- In substituting for Hf near the a-HfO₂/a-InGa₃Zn₂O₈ interface, 2.2 Å into the amorphous HfO2 from interface 2, at a site bonded to 6 O: HSE06 (remark: one site in one model) net spin moment (charge state +1) 0.00 μB, length of the In atom's shortest bond, to O (charge state +1) 2.007 Å, intrinsic atomic orbital (IAO) charge of the In atom (charge state +1) 1.22 e
- amorphous In-Zn-O with In:Zn = 1:5, O atom (bonded to 1 In and 3 Zn; to 2 In and 3 Zn without the defect; 2.66 Å from the defect) at an O vacancy holding one H (charge +1; as H on metal; the missing O was bonded to 4 Zn; nearest metals Zn at 1.9 Å, Zn at 1.9 Å, Zn at 2.1 Å, Zn at 2.6 Å and Zn at 3.2 Å): HSE06 on r2SCAN geometries (remark: such values missed their lab check; a learned potential made the glass) quadrupole coupling C_Q of ¹⁷O 1.40 MHz
- non-crystalline LaAlO₃, one H2O molecule, at one cell's lowest site, centred 2.4 Å from the nearest atom of the undisturbed glass, closest contact H to O 1.48 Å: rev-vdW-DF2 on r2SCAN+rVV10 geometries (remark: not checked against measurements; a learned potential made the glass; for the intact gas, which may also react with the glass) solution energy (from the free gas, negative if bound) -0.50 eV
- monoclinic HfO2 (P21/c), Y on Hf's site next to interstitial H, net spin 1 μB at charge -1 and 0 μB at charge -2, in a metastable form at charge -1: DD-r2SCAN (remark: one charge is never the lowest (negative U); the pair isn't bound at some charges; such barriers missed their lab check, and real ones can be far lower) classical capture barrier from the configuration-coordinate curves (electron capture at charge -1) 0.24 eV, Marcus capture barrier (electron capture at charge -1) 0.22 eV
- bixbyite diindium trioxide (Ia3̄, No. 206), Au-on-In substitution, charge +1, spin 1/2, on the In site with 6 O at a mean 2.18 Å, about Ci symmetry, nucleus: In with 6 O at 2.13 to 2.23 Å, 3.87 Å from the atom with the most spin, mean of 2 alike: r2SCAN on HSE06 geometries (remark: this charge is never the stable one; the sign means little, as η is near 1) quadrupole coupling eQVzz/h of ¹¹⁵In -103 MHz
- ZnO in the flat-layer P6_3/mmc-type hexagonal structure (planarity imposed), cation sites 12.5% occupied by Y and 6.25% vacant for charge neutrality, stress-free, one quasi-random Zn39Y6O48 cell: r2SCAN (remark: the same calculation in HSE06 missed its lab check) theoretical band gap (counting any defect levels) 1.62 eV
- gaseous S(NHMe)(NEtMe)⁻, doublet, in loosely held pieces, anion of: (ethylmethylamido)(methylamido)sulfur: ωB97X-D3(BJ) (remark: the ion is at best metastable) shortest S-N distance 1.776 Å
- PtAl2 (Fm-3m), fluorite-type structure, under a constant hydrostatic tension of 2 GPa, in tension along [111], other stresses relaxed, stress and strain counted from the hydrostatic state: r2SCAN volume change (at 1% tensile strain) 0.3 %, volume change (at 2.5% tensile strain) 0.8 %, volume change (at 5% tensile strain) 1.5 %, volume change (at 7.5% tensile strain) 2.3 %, volume change (at 10% tensile strain) 2.9 %, volume change (at 12.5% tensile strain) 3.2 %